First-principles data

Compound, Symmetry, Case, Method, Remark, Result
magnesium oxide, -, Mg-site Na complexed with a missing Mg atom (NaMg–VMg), HSE06 hybrid DFT, -, binding energy (positive if they attract) (Fermi level at the valence band's top) 0.74 eV; binding energy (positive if they attract) (Fermi level at mid-gap) -0.88 eV; binding energy (positive if they attract) (Fermi level at the conduction band's bottom) -0.88 eV; binding energy (positive if they attract) (between neutral defects) 0.80 eV
monoclinic hafnium oxide, -, Hf-site La complexed with a Li interstitial (La_Hf–Li_i), HSE06 hybrid DFT, some electrons of La_Hf–Li_i(-1) may be the host's own, binding energy (positive if they attract) (La_Hf(-1) + Li_i(0) → La_Hf–Li_i(-1)) 0.20 eV
α-quartz silica, -, O-site C complexed with a K interstitial (C_O–K_i), r2SCAN meta-GGA, -, binding energy (positive if they attract) (C_O(0) + K_i(+1) → C_O–K_i(+1)) 0.22 eV; binding energy (positive if they attract) (C_O(-1) + K_i(+1) → C_O–K_i(0)) 1.86 eV; binding energy (positive if they attract) (C_O(-2) + K_i(+1) → C_O–K_i(-1)) 3.36 eV
hexagonal La2O3, P-3m1, Ge on La's site next to interstitial H, HSE06 hybrid DFT, -, binding energy (positive if they attract) (Ge_La(+1) + H_i(+1) → Ge_La–H_i(+2)) 0.70 eV